DFT results

Mn7O12 [P-1] was studied in r2SCAN+U, where its magnetisation equals 0.00 T. ErGaO3 [Cmcm] was studied in DFT-HSE06 (remark: 4f levels left out), where its calculated band gap equals 5.43 eV. Within DFT-PBE, CoBeP [Pnma] is found to have a calculated band gap of 0.00 eV. Within DFT-r2SCAN, RbPbF3 [P213] is found to have a net magnetic moment of 0.00 μB/atom. CsAg3Se2 [C2/m] was studied in DD-r2SCANH with spin-orbit coupling, where its calculated band gap equals 1.20 eV. Within DFT-r2SCAN, NiCrF6 [R-3] is found to have a density of 4.09 g/cm³, an energy above competing phases of -48 meV/atom and a cohesive energy of 4.25 eV/atom. Within diffusion Monte Carlo on cohesion (with LDA's fixed nodes, against r2SCAN), Ba4Zr5O14 [Cmmm] is found to have a correction by diffusion Monte Carlo to the cohesive energy of -0.01 eV per atom. Within DFT-r2SCAN, CsNbN2 [I-42d] is found to have a formation energy of -1.01 eV/atom. Within DFT-HSE06, CaI2 [Fd-3m] is found to have a calculated least direct gap of 4.64 eV. Within an optimally tuned hybrid with spin-orbit coupling, CaMgZnAs2 [P3m1] is found to have a calculated band gap of 1.65 eV. NaSb3O8 [P2] was studied in DFT (LDA), where its formation energy equals -1.71 eV/atom. Na2Ca3Ta2O9 [R32] was studied in DFT-PBE, where its density equals 4.84 g/cm³, its energy above competing phases equals 66 meV/atom and its cohesive energy equals 6.00 eV/atom. Within DFT-r2SCAN, Y3NiPd2Tl3 [P-6] is found to have a formation energy of -0.60 eV/atom. Ca3Rh5As [R-3m] was studied in r2SCAN+rVV10, where its density equals 7.55 g/cm³, its energy above competing phases equals 43 meV/atom, its cohesive energy equals 4.89 eV/atom and its states at Fermi level equals 0.58 per eV per atom. KNiO2 [I-42d] was studied in DFT-HSE06, where its band gap by HSE06 equals 3.27 eV. FeMoCl6 [P-62m] was studied in r2SCAN+U+rVV10, where its calculated band gap equals 1.71 eV. Fe9Co16Si7 [Fm-3m] was studied in DFT-r2SCAN, where its formation energy equals -0.39 eV/atom. stannite Cu2ZnGeS4 [I-42m] was studied in DFT-r2SCAN, where its bulk modulus equals 83 GPa. Within DFT-r2SCAN, GdIrSnH2 [P63/mmc] (remark: the magnetic order is undecided) is found to have a net magnetic moment of 1.47 μB/atom. Ni2Be2B3 [C2/c] was studied in DFT-PBE, where its net magnetic moment equals 0.00 μB/atom. CsBaF3 [R-3] was studied in DFT-r2SCAN, where its net magnetic moment equals 0.00 μB/atom. Within DFT-r2SCAN, LiTaFe2H6 [Fm-3m] (nonmagnetic calculation) is found to have a volume of 6.7 Å³/atom. Within r2SCAN+U, CrSbO3 [R-3] is found to have a formation energy of -1.94 eV/atom. Within DFT-HSE06, CdInAlTe4 [I-4] is found to have a calculated least direct gap of 1.67 eV, a density of 5.28 g/cm³ and an energy above competing phases of 8 meV/atom.